First-principles data

Compound	Space group	Case	Method	Result
ZnN6	C2	-	PBEsol	frequency of the lowest Γ-point optical mode (negative values denote imaginary frequencies) 54.28 cm-1; mean electronic dielectric constant ε∞ 3.071; isotropically averaged refractive index n(λ → ∞) 1.752
La2IrTe	No. 166	-	r2SCAN	frequency of the lowest Γ-point optical mode (negative values denote imaginary frequencies) 72.80 cm-1
InPd5As	No. 123	-	PBEsol	frequency of the lowest Γ-point optical mode (negative values denote imaginary frequencies) 90.29 cm-1
ε-CoSi	-	uniaxial strain ε = +3% along [111]	PBEsol	frequency of the lowest Γ-point optical mode (negative values denote imaginary frequencies) 189.5 cm-1